Simulation summary

r2SCAN+rVV10 run on Sb2Se in P-3m1 finished: mean atomic volume = 29.1 Å³/atom
DFT-r2SCAN run on Ta₅Al₃C in P6₃/mcm, (101̄0)-oriented surface finished: surface energy = 2.35 J/m2